Calculated properties

Ca2RuIrGaSi [Pmm2], under +4.5% shear between [010] and [100] by PBEsol (remark: without LO-TO splitting) → maximum zone-center phonon frequency (no LO-TO splitting) 365 1/cm
Sc2TiTe4 [Cmmm] by PBEsol (remark: without LO-TO splitting) → maximum zone-center phonon frequency (no LO-TO splitting) 246 1/cm
CB4Cl6O [R3m], at 3 GPa by rVV10 (remark: without LO-TO splitting) → maximum zone-center phonon frequency (no LO-TO splitting) 2127 1/cm
BaAgP [I4_1md] by r²SCAN (remark: without LO-TO splitting) → maximum zone-center phonon frequency (no LO-TO splitting) 273 1/cm